Calculated properties

A (0001) slab of hexagonal HfNi$_{3}$ in P6$_{3}$/mmc (film 8.6 angstroms in thickness) was studied in GGA-PBE, where its average nearest-neighbour interatomic distance equals 2.547 Å, its film thickness t from the outermost nuclear positions equals 6.340 Å and its shortest nearest-neighbor distance equals 2.493 Å.

A (100) slab of monoclinic Ba$_{2}$CaB$_{2}$O$_{6}$ in C2/m (film 8.4 angstroms in thickness) was studied in GGA-PBEsol, where its conduction band minimum below the vacuum level equals 1.0 eV.

A neutral Ge vacancy defect (Vac$_{Ge}$) in tetragonal WGeSi in I4mm (27 atoms/cell) was studied in GGA-PBE, where its near-Fermi-level density of states (DOS, window half-width ≈ 0.4 eV) equals 0.335 states/eV per atom.

Sc4AlInN6 in Cmmm was studied in PBE+rVV10L, where its volume per atom equals 11 A^3/atom.

Within GGA-PBE, a 2D sheet of BiGeSbSeTe3 is found to have a conduction band minimum below the vacuum level of 4.3 eV.

Within PET-MAD-S 1.6+D3(BJ) (machine-learned potential), orthorhombic ordered Mg$_{0.25}$Cd$_{0.75}$S$_{0.25}$Se$_{0.25}$Te$_{0.5}$ in Pmm2 is found to have a formation energy per atom of -0.8 eV atom⁻¹.

Within GGA-PBE, a neutral C-on-B antisite in BC2N in Pmm2 (32-atom cell, from the pure elements) (remark: doubtful: it includes the strain energy of another functional's geometry) is found to have an energy of formation of 4.3 eV.

When Al2O3 (phase not stated) is measured, the mean surface energy is 0.905 J/m² (polycrystal). Within MACE-MPA-0 (machine-learned potential), a (001) slab of theta-Al$_{2}$O$_{3}$ (film 10.9 angstroms in thickness) is found to have a specific surface energy of 1.3 J m-2.